Ti₂Ga₂O₇ in C2/m / DD-r2SCANH / calculated minimum direct energy gap 5.726 eV